SCAN gives Mo2ZnC (P-6m2, #187) a volume per atom of 12.9 Å^3/atom.
r²SCAN gives FeMn4 (I4/m, #87) (lattice parameters set to FeNi4 values) (remark: doubtful: the cells may be in different spin or electronic states, so their differences needn't come from the stated change) an average DOS within approximately ±0.2 eV of the Fermi level of 1.041 states/eV per atom and a spin polarization near the Fermi level of 7.92 %.
TM predicts that ZrAuGe2 (P4/mmm, #123) (remark: doubtful: the k-mesh, or the interpolation on it, may be too coarse) has an average DOS within approximately ±0.2 eV of the Fermi level of 0.407 states/eV per atom.
GGA-PBEsol predicts that CsInC2S6 (R-3) (remark: doubtful) has a static k value of 12.1.
SevenNet-0 (machine-learned potential) predicts that Al5As4Sb (R3m, #160) has a Hill shear modulus of 27.71 GPa, an aggregate Young's modulus Y (VRH) of 72.41 GPa, an elastic stiffness coefficient c11 of 103.2 GPa, an elastic stiffness coefficient c12 of 42.84 GPa, an elastic stiffness coefficient c13 of 38.53 GPa and an elastic stiffness coefficient c33 of 115.5 GPa.
GGA-PBEsol gives Ag2CdZrS4 (I-42m, #121) a softest optical mode frequency at q = 0 (negative if unstable) of 30.27 cm^-1.
r²SCAN+D3(BJ) predicts that AgGaSn2 (P4/mmm, #123) has an E_f of 0.16 eV atom⁻¹.
HSE predicts that K3In2Br5 (I4/mmm, #139) (+1.12% shear deformation between [110] and [001]) has a nearest-neighbor distance averaged over all atoms of 3.332 angstrom, a shortest K nearest-neighbour distance of 3.327 angstrom and a longest center-to-vertex distance in the K coordination polyhedron of 3.344 angstrom.
GGA-PBEsol gives Pd5PtAg2 (Immm, #71) an average DOS within approximately ±0.4 eV of the Fermi level of 1.042 states/eV per atom, a Hill shear modulus of 65.92 GPa, an aggregate Young's modulus Y (VRH) of 177.5 GPa, a highest Γ-point phonon frequency of the simulation cell of 232.2 cm^-1, an energy relative to the composition-weighted average of Pd3Ag and Pt3Ag in their Cmmm forms of -17.14 meV per atom and a polycrystalline Poisson's ratio ν (Hill average) of 0.346.
r²SCAN predicts that Ti4Zn (I4/mmm, #139) (+2.4% equibiaxial strain in (100)) has a volume per atom of 17.0 Å^3/atom.
GGA-PBEsol gives NbVC (P4/nmm) (remark: without LO-TO splitting) a highest-frequency Γ mode without LO–TO splitting of 676 cm^-1.
GGA-PBEsol gives Ta2V2C3 (R3m, #160) (lattice parameters set to Ta2Nb2C3 values) (remark: doubtful) a basal-plane ρe-ph at 300 K of 130.6 uOhm cm, a phonon-limited resistivity along the c axis at 300 K of 216.1 uOhm cm, an electron-phonon interaction constant lambda of 0.759 and a 300 K electron mean free path of 2.568 nm.